{"compound": "BaCaBiTaO6", "space_group": "Cm", "method": "hybrid DFT (HSE06)", "remark": "without LO-TO splitting", "highest optical phonon frequency at Γ [1/cm]": 776}
{"compound": "BaCuAg", "space_group": "Amm2", "method": "hybrid DFT (HSE06)", "density of states within about 0.4 eV of the Fermi energy [states/eV per atom]": 0.374, "E_mix (ref. BaAg₂ and BaCu₂, both P6/mmm) [meV/atom]": 7.715}
{"compound": "CaNi2As2", "space_group": "P-3m1", "method": "r2SCAN+SOC", "density of states within about 0.2 eV of the Fermi energy [states/eV per atom]": 0.584}
{"compound": "Ag₂BeSiSe₄", "space_group": "I4̄", "method": "DFT (r2SCAN)", "mean atomic volume [Å³ per atom]": 22}
{"compound": "Ca3Li2Al", "space_group": "P4/mmm", "method": "SCAN", "density of states within about 0.2 eV of the Fermi energy [states/eV per atom]": 0.688}
{"compound": "PtMn₄Ta", "space_group": "F4̄3m", "method": "PET-OMat-S (machine-learned potential)", "longitudinal acoustic velocity (polycrystalline average) [km/s]": 5.196, "shear sound speed (polycrystalline) [km/s]": 2.769, "θD^el [K]": 394.1}
{"compound": "ZrSnCl₆", "space_group": "R3̄", "method": "AM05", "bulk modulus B [GPa]": 10}
{"compound": "CsSiSe₃", "space_group": "P1̄", "method": "DFT (r2SCAN)", "lowest zone-centre optic mode frequency (negative when imaginary) [1/cm]": 33.89, "average electronic part of the relative permittivity": 4.860, "polarization-averaged long-wavelength refractive index": 2.204}
{"compound": "Nb₃B₂", "space_group": "P4/mbm", "system": "fixed V₃B₂ cell", "method": "DFT (r2SCAN)", "ρ(300 K) [μΩ cm]": 5}
{"compound": "YAlTe3", "space_group": "P21/m", "method": "DFT (r2SCAN)", "mean atomic volume [Å³ per atom]": 36}
{"compound": "RbK2H2F", "space_group": "I4/mmm", "system": "-0.75% biaxial strain in the (001) plane", "method": "PET-MAD-S 1.6 (machine-learned potential)", "mean atomic volume [Å³ per atom]": 22}
{"compound": "PtIr₃", "space_group": "R3̄m", "method": "MACE-MPA-0 (machine-learned potential)", "mean atomic volume [Å³ per atom]": 15}